Simulation summary

| compound | space group | theory | ρλ along the worst axis [×10⁻¹⁶ Ω m²] |
|---|---|---|---|
| LaIr6Ge6 | P6/mmm | r2SCAN meta-GGA | 61.3 |